| Crystal | Symmetry | System | Theory | Remark | Result |
|---|---|---|---|---|---|
| non-polar orthorhombic HfO2 (space group Pbcn) co-doped with 6.25 cat.% Sc and 3.12 cat.% Mo | - | relaxed lattice parameters and positions (zero stress), one Hf29Sc2MoO64 SQS, no configurational averaging | r2SCAN+rVV10 | not checked against measurements | shortest edge length of the pseudo-cubic unit cell 4.891 Å; intermediate pseudocubic lattice parameter 5.196 Å; largest pseudocubic lattice parameter 5.710 Å |
| ZrO2 in its bulk form | P21/c | etch reaction ZrO2(s) + 4 Htfac(g) → Zr(tfac)4(g) + 2 H2O(g) (tfac = trifluoroacetylacetonate) | r2SCAN+rVV10 | - | overall reaction energy per removed atom -0.42 eV |